First-principles data

At the PET-MAD-S 1.6 (machine-learned potential) level, Cr2Co (No. 227) (-1% (111) biaxial strain) shows a strain-induced change in total energy of 2.974 meV per atom and a mean in-plane stress (negative in compression) of -4.270 GPa.
According to PET-OMat-S (machine-learned potential), MgIr3 (No. 44) (under biaxial strain of -2.25% in the (001) plane, other dimensions fixed) has a strain-induced change in total energy of 29.78 meV per atom and a mean in-plane stress (negative in compression) of -15.25 GPa.
At the revTPSS level, ordered AlP0.75As0.25 (No. 115) (+1.6% uniaxial deformation along [100]) shows a strain-induced change in total energy of 1.971 meV per atom and a uniaxial tensile stress (negative in compression) of 1.869 GPa.
According to PET-OMat-S (machine-learned potential), D019 Fe3Ga (No. 194) (under biaxial strain of +1.6% in the (10-10) plane, other dimensions fixed) has a strain-induced change in total energy of 5.086 meV per atom and a mean in-plane stress (negative in compression) of 4.073 GPa.
According to PET-OMat-S (machine-learned potential), InGaPSb (R3m) (+3.6% uniaxial strain along [0001], other dimensions held) has a strain-induced change in total energy of 10.58 meV per atom and a uniaxial tensile stress (negative in compression) of 3.218 GPa.
At the r²SCAN level, stannite Cu2ZnSiTe4 (I-42m) (-0.75% uniaxial strain along [110]) shows a strain-induced change in total energy of 0.351 meV per atom and a uniaxial tensile stress (negative in compression) of -0.566 GPa.
At the rVV10 level, Mg2Al2Te4Se (No. 164) (-1% uniaxial deformation along [1-100]) shows a strain-induced change in total energy of 0.510 meV per atom and a uniaxial tensile stress (negative in compression) of -0.556 GPa.
According to PET-OMAD-S+D3(BJ) (machine-learned potential), MgSiO3 (No. 12) (+1.6% (001) biaxial strain) has a strain-induced change in total energy of 4.948 meV per atom and a mean in-plane stress (negative in compression) of 4.768 GPa.